compound & case & functional & remark & result \\
\hline
GaAs (F-43m) with Hf on 3.12% of the Ga sites (6.9×10²⁰ cm⁻³) & periodic array of neutral dopants, at the undoped r2SCAN lattice, no spin-orbit coupling & TASK on r²SCAN geometries & not checked against measurements; one dopant per cell can't show mixed charge states & number of free carriers per dopant in the host's bands 0.00 \\
Zr-doped rutile GeO$_{2}$ (P42/mnm) with 6.25% of the Ge sites substituted (2.2×10²¹ cm⁻³) & periodic neutral impurities, r2SCAN lattice of the undoped host, spin-orbit coupling neglected & r²SCAN & not checked against measurements & number of free carriers per dopant in the host's bands 0.00 \\
Si$_{3}$Ge (P-4m2) doped with lead to 7.5×10²⁰ cm⁻³ (2.08% of the silicon sites) & chemically ordered alloy, supercell of neutral dopants, mm2 dopant site with 2 Si and 2 Ge nearest neighbors, lattice constants from undoped r2SCAN, SOC not included & r²SCAN & not checked against measurements; another form is close in energy, and other methods may prefer it & number of free carriers per dopant in the host's bands 0.00 \\
C-substituted InP (F-43m, 1.56% C occupancy on the In site, 3.1×10²⁰ cm⁻³) & periodic neutral dopants, r2SCAN+rVV10 lattice of the undoped material, dopant site symmetry 3m, SOC not included & r²SCAN & not checked against measurements; another form is close in energy, and other methods may prefer it; one dopant per cell can't show mixed charge states & number of free carriers per dopant in the host's bands 0.00 \\
F-doped 2H-WS$_{2}$ (P63/mmc) with 1% of S sites substituted (3.7×10²⁰ cm⁻³) & no SOC, bulk layered, periodic neutral dopants at the undoped r2SCAN+rVV10 lattice constants, m site & LAK on r²SCAN+rVV10 geometries & not checked against measurements; another form is close in energy, and other methods may prefer it; one dopant per cell can't show mixed charge states & number of free carriers per dopant in the host's bands 0.00 \\
S-doped 2H-MoSe$_{2}$ (P63/mmc) with 1% of Se sites substituted (3.2×10²⁰ cm⁻³) & bulk layered compound, periodic impurities in the neutral charge state, lattice vectors from r2SCAN+rVV10 before doping, SOC off & r²SCAN on r²SCAN+rVV10 geometries & not checked against measurements & number of free carriers per dopant in the host's bands 0.00 \\
Se-doped In$_{2}$O$_{3}$ (Ia-3, 4.8×10²⁰ cm⁻³, 1.04% of O sites substituted) & periodic neutral impurities, r2SCAN lattice of the undoped host, spin-orbit coupling neglected & TASK on r²SCAN geometries & not checked against measurements & number of free carriers per dopant in the host's bands 0.00 \\
4H-SiC (P63mc) with V on 6.25% of the Si sites (3.0×10²¹ cm⁻³) & periodic array of neutral dopants, site beside 4 C (quasi-cubic), at the undoped r2SCAN lattice, no spin-orbit coupling & LAK on r²SCAN geometries & not checked against measurements; one dopant per cell can't show mixed charge states & number of free carriers per dopant in the host's bands 0.00 \\
InGaZnO$_{4}$ (R3m) doped with boron to 7.7×10²⁰ atoms/cm³ (6.25% of the indium sites) & Ga and Zn separated into different layers, periodic neutral dopants, undoped r2SCAN lattice parameters, site sym. 3m, w/o SOC & TASK on r²SCAN geometries & not checked against measurements; another form is close in energy, and other methods may prefer it & number of free carriers per dopant in the host's bands 0.00 \\
cubic diamond (Fd-3m) with 1.56% substitution of C by Sn (dopant density 2.8×10²¹ cm⁻³) & periodic neutral impurities, r2SCAN lattice of the undoped host, spin-orbit coupling neglected & HSE06 on r²SCAN geometries & not checked against measurements & number of free carriers per dopant in the host's bands 0.00; theoretical band gap of the undoped host 5.295 eV \\
Mg-doped 4H-SiC (P6₃mc, 3.0×10²¹ cm⁻³, 6.25% of C sites substituted) & periodic array of neutral dopants, site beside 4 Si (quasi-cubic), at the undoped r2SCAN lattice, site symmetry 1, no spin-orbit coupling & LAK on r²SCAN geometries & not checked against measurements; the structure may be peculiar to so small a cell; another form is close in energy, and other methods may prefer it; one dopant per cell can't show mixed charge states & number of free carriers per dopant in the host's bands 0.00 \\
O-substituted GaP (F-43m, 1.56% O occupancy on the P site, 3.9×10²⁰ cm⁻³) & periodic neutral impurities, r2SCAN lattice of the undoped host, spin-orbit coupling neglected & r²SCAN & not checked against measurements; one dopant per cell can't show mixed charge states & number of free carriers per dopant in the host's bands 0.00 \\
Si (Fd-3m) substitutionally doped with 1.5×10²¹ cm⁻³ Ti (3.12 at.%) & periodic neutral impurities, r2SCAN lattice of the undoped host, spin-orbit coupling neglected & LAK on r²SCAN geometries & not checked against measurements & number of free carriers per dopant in the host's bands 0.00 \\
Si_Ti-doped TiO$_{2}$ anatase (I41/amd) at 3.12% Ti-site occupancy (9.1×10^20 cm^-3) & periodic neutral impurities, r2SCAN lattice of the undoped host, spin-orbit coupling neglected & LAK on r²SCAN geometries & not checked against measurements & number of free carriers per dopant in the host's bands 0.00 \\
rutile GeO2 (P42/mnm) with Mo on 6.25% of the Ge sites (2.2×10²¹ cm⁻³) & periodic array of neutral dopants, at the undoped r2SCAN lattice, no spin-orbit coupling & TASK on r²SCAN geometries & not checked against measurements; one dopant per cell can't show mixed charge states & number of free carriers per dopant in the host's bands 0.00 \\
F-doped 2H-MoTe$_{2}$ (P63/mmc) with 1% of Te sites substituted (2.6×10²⁰ cm⁻³) & no SOC, bulk layered, periodic neutral dopants at the undoped r2SCAN+rVV10 lattice constants, m site & r²SCAN on r²SCAN+rVV10 geometries & not checked against measurements; another form is close in energy, and other methods may prefer it; one dopant per cell can't show mixed charge states & number of free carriers per dopant in the host's bands 0.00 \\
4H-SiC (P63mc) with Se on 1.56% of the Si sites (7.6×10²⁰ cm⁻³) & periodic array of neutral dopants, site beside 4 C (quasi-cubic), at the undoped r2SCAN lattice, site symmetry 3m, no spin-orbit coupling & TASK on r²SCAN geometries & not checked against measurements; another form is close in energy, and other methods may prefer it; one dopant per cell can't show mixed charge states & number of free carriers per dopant in the host's bands 0.00 \\
GaAs (F-43m) with F on 3.12% of the As sites (6.9×10²⁰ cm⁻³) & periodically arranged neutral dopants, cell fixed to the undoped r2SCAN one, site point group mm2, spin-orbit interaction omitted & TASK on r²SCAN geometries & not checked against measurements; one dopant per cell can't show mixed charge states & number of free carriers per dopant in the host's bands 0.00 \\
Mo-doped 2H-WS$_{2}$ (P63/mmc) with 4.17% of W sites substituted (7.7×10²⁰ cm⁻³) & bulk layered compound, periodic impurities in the neutral charge state, lattice vectors from r2SCAN+rVV10 before doping, SOC off & LAK on r²SCAN+rVV10 geometries & not checked against measurements & number of free carriers per dopant in the host's bands 0.00 \\
Si (Fd-3m) with Ti on 0.781% of the Si sites (3.9×10²⁰ cm⁻³) & periodic array of neutral dopants, at the undoped r2SCAN lattice, no spin-orbit coupling & r²SCAN & not checked against measurements & number of free carriers per dopant in the host's bands 0.00 \\
Ga-substituted InSb (F-43m, 3.12% Ga occupancy on the In site, 4.5×10²⁰ cm⁻³) & ordered neutral dopants, r2SCAN+rVV10 lattice parameters of the pristine host, spin-orbit coupling neglected & HSE06 on r²SCAN geometries & not checked against measurements & number of free carriers per dopant in the host's bands 0.00; theoretical band gap of the undoped host 0.323 eV; theoretical gap between the doped cell's filled and empty bands (at the sampled k-points) 0.282 eV \\